First-principles data

Calculations on the gas-phase reaction Hf(tBu)Cl3 → HfHCl3 + Me2C=CH2 with transition-state theory on ωB97M(2)//PBE0-D3(BJ) (remark: not checked against measurements) yield a log10 of the HPL rate constant k∞ in s⁻¹ at 200 °C of -1.6, a log10 of the HPL rate constant k∞ in s⁻¹ at 300 °C of 1.1 and a log10 of the HPL rate constant k∞ in s⁻¹ at 400 °C of 3.0. With transition-state theory on PBE0-D3(BJ), we obtain for the gas-phase reaction SnMe3(NEt2) → SnMe3(NHEt) + C2H4 (remark: not checked against measurements) a log10 of the HPL rate constant k∞ in s⁻¹ at 200 °C of -13.8, a log10 of the HPL rate constant k∞ in s⁻¹ at 300 °C of -9.0 and a log10 of the HPL rate constant k∞ in s⁻¹ at 400 °C of -5.7. With transition-state theory on CCSD(T)//PBE0-D3(BJ), we obtain for the gas-phase reaction AlEtCl2 → AlHCl2 + C2H4 (remark: not checked against measurements) a log10 of the HPL rate constant k∞ in s⁻¹ at 200 °C of -5.3, a log10 of the HPL rate constant k∞ in s⁻¹ at 300 °C of -2.2 and a log10 of the HPL rate constant k∞ in s⁻¹ at 400 °C of 0.1. With transition-state theory on ωB97M(2)//PBE0-D3(BJ), we obtain for the gas-phase reaction Hf(NHMe)(OMe)3 → HfH(OMe)3 + HN=CH2 (remark: not checked against measurements; the saddle lies below the separated products) a log10 of the HPL rate constant k∞ in s⁻¹ at 200 °C of -7.9, a log10 of the HPL rate constant k∞ in s⁻¹ at 300 °C of -4.3 and a log10 of the HPL rate constant k∞ in s⁻¹ at 400 °C of -1.8. Calculations on the gas-phase reaction SnEt2 → SnHEt + C2H4 with transition-state theory on r2SCAN-D4//PBE0-D3(BJ) (remark: not checked against measurements; the saddle lies below the separated products) yield a log10 of the HPL rate constant k∞ in s⁻¹ at 200 °C of 5.3, a log10 of the HPL rate constant k∞ in s⁻¹ at 300 °C of 6.7 and a log10 of the HPL rate constant k∞ in s⁻¹ at 400 °C of 7.7. Calculations on the gas-phase reaction BCl2(NEtMe) → BCl2(NHMe) + C2H4 with transition-state theory on r2SCAN-D4//PBE0-D3(BJ) (remark: not checked against measurements) yield a log10 of the HPL rate constant k∞ in s⁻¹ at 200 °C of -21.5, a log10 of the HPL rate constant k∞ in s⁻¹ at 300 °C of -15.3 and a log10 of the HPL rate constant k∞ in s⁻¹ at 400 °C of -10.9. With transition-state theory on PBE0-D3(BJ), we obtain for the gas-phase reaction Hf(NHMe)4 → HfH(NHMe)3 + HN=CH2 (remark: not checked against measurements; the saddle lies below the separated products) a log10 of the HPL rate constant k∞ in s⁻¹ at 200 °C of -7.6, a log10 of the HPL rate constant k∞ in s⁻¹ at 300 °C of -4.1 and a log10 of the HPL rate constant k∞ in s⁻¹ at 400 °C of -1.6. Calculations on the gas-phase reaction Si(iBu)(OMe)3 → SiH(OMe)3 + Me2C=CH2 with transition-state theory on ωB97M-V//PBE0-D3(BJ) (remark: not checked against measurements) yield a log10 of the HPL rate constant k∞ in s⁻¹ at 200 °C of -21.1, a log10 of the HPL rate constant k∞ in s⁻¹ at 300 °C of -15.1 and a log10 of the HPL rate constant k∞ in s⁻¹ at 400 °C of -10.9. With transition-state theory on ωB97M(2)//ωB97M-V, we obtain for the gas-phase reaction W(OtBu)6 → W(OH)(OtBu)5 + Me2C=CH2 (remark: not checked against measurements) a log10 of the HPL rate constant k∞ in s⁻¹ at 200 °C of -8.1, a log10 of the HPL rate constant k∞ in s⁻¹ at 300 °C of -4.3 and a log10 of the HPL rate constant k∞ in s⁻¹ at 400 °C of -1.7. Calculations on the gas-phase reaction SeH(OiPr) → Se + iPrOH with transition-state theory on r2SCAN-D4//PBE0-D3(BJ) (remark: not checked against measurements; the products need a change of spin) yield a log10 of the HPL rate constant k∞ in s⁻¹ at 200 °C of -4.1, a log10 of the HPL rate constant k∞ in s⁻¹ at 300 °C of -1.0 and a log10 of the HPL rate constant k∞ in s⁻¹ at 400 °C of 1.1. Calculations on the gas-phase reaction As(OEt)3 → AsH(OEt)2 + MeCHO with transition-state theory on ωB97M(2)//PBE0-D3(BJ) (remark: not checked against measurements) yield a log10 of the HPL rate constant k∞ in s⁻¹ at 200 °C of -11.4, a log10 of the HPL rate constant k∞ in s⁻¹ at 300 °C of -7.1 and a log10 of the HPL rate constant k∞ in s⁻¹ at 400 °C of -4.1. With transition-state theory on ωB97M(2)//PBE0-D3(BJ), we obtain for the gas-phase reaction Zr(tBu)4 → ZrH(tBu)3 + Me2C=CH2 (remark: not checked against measurements) a log10 of the HPL rate constant k∞ in s⁻¹ at 200 °C of -2.5, a log10 of the HPL rate constant k∞ in s⁻¹ at 300 °C of 0.3 and a log10 of the HPL rate constant k∞ in s⁻¹ at 400 °C of 2.2. With transition-state theory on PBE0-D3(BJ), we obtain for the gas-phase reaction Si(iPr)F3 → SiHF3 + propene (remark: not checked against measurements) a log10 of the HPL rate constant k∞ in s⁻¹ at 200 °C of -24.5, a log10 of the HPL rate constant k∞ in s⁻¹ at 300 °C of -18.0 and a log10 of the HPL rate constant k∞ in s⁻¹ at 400 °C of -13.3. With transition-state theory on PBE0-D3(BJ), we obtain for the gas-phase reaction LuEt3 → LuHEt2 + C2H4 (remark: not checked against measurements; the saddle lies below the separated products) a log10 of the HPL rate constant k∞ in s⁻¹ at 200 °C of 3.6, a log10 of the HPL rate constant k∞ in s⁻¹ at 300 °C of 5.2 and a log10 of the HPL rate constant k∞ in s⁻¹ at 400 °C of 6.4. With transition-state theory on CCSD(T)//PBE0-D3(BJ), we obtain for the gas-phase reaction InH2Cl → InH + HCl (remark: not checked against measurements) a log10 of the HPL rate constant k∞ in s⁻¹ at 200 °C of -6.6, a log10 of the HPL rate constant k∞ in s⁻¹ at 300 °C of -3.0 and a log10 of the HPL rate constant k∞ in s⁻¹ at 400 °C of -0.6. Calculations on the gas-phase reaction SnMe3(nPr) → SnHMe3 + propene with transition-state theory on ωB97M(2)//PBE0-D3(BJ) (remark: not checked against measurements) yield a log10 of the HPL rate constant k∞ in s⁻¹ at 200 °C of -22.2, a log10 of the HPL rate constant k∞ in s⁻¹ at 300 °C of -16.0 and a log10 of the HPL rate constant k∞ in s⁻¹ at 400 °C of -11.6.